| compound | symmetry | functional | result |
|---|---|---|---|
| CsCuScF6 | Imma | r²SCAN | electron effective mass 18.00 electron masses |
| orthorhombic Cs(NH3)2Se | #63 | HSE06 | computed band gap 0.0 eV |
| monoclinic Ca2Bi2O2S3 | #12 | HSE06 | computed band gap 2.3 eV |
| monoclinic Li3FeIn2O6 | #12 | r²SCAN+U | formation energy -2.0 eV per atom |
| orthorhombic BiRh3O6 | #65 | r²SCAN | field gradient Vzz (Bi) -13.5 ×10²¹ V/m²; field gradient's asymmetry (Bi) 0.84; quadrupole coupling size (Bi) 138 MHz; highest NQR line (Bi) 21.6 MHz |
| tetragonal Ca2Rh3CuAs4 | #115 | r²SCAN | interband ε2 (3 eV) 6.4; interband ε2 (5 eV) 7.3 |
| monoclinic ZnCoO3 | #15 | HSE06 | computed least direct gap 1.92 eV |
| TiCu2Al3 | Cmmm | r²SCAN | colour CIELAB (L*) 76; colour CIELAB (a*) 1; colour CIELAB (b*) -2; colour CIELAB (C*) 2 |
| monoclinic BiBr2Cl | #12 | r²SCAN+rVV10 | formation energy -0.9 eV per atom |
| tetragonal HfFe4As2 | #136 | r²SCAN | plasma frequency 2.77 eV; rms Fermi velocity 2.63 ×10⁵ m/s; resistivity times mean free path 20.0 ×10⁻¹⁶ Ω m²; lowest plasma frequency 2.40 eV; highest plasma frequency 3.40 eV; resistivity times mean free path along best axis 14.9 ×10⁻¹⁶ Ω m² |
| hexagonal GdZnGa | #194 | r²SCAN | field gradient Vzz (Gd) -3.70 ×10²¹ V/m²; field gradient's asymmetry (Gd) 0.00; quadrupole coupling size (Gd) 114 MHz; highest NQR line (Gd) 56.9 MHz; field gradient Vzz (Zn) 6.74 ×10²¹ V/m²; field gradient's asymmetry (Zn) 0.00 |
| tetragonal Mg4TaRh5 | #123 | r²SCAN | resistivity times mean free path along worst axis 23.1 ×10⁻¹⁶ Ω m² |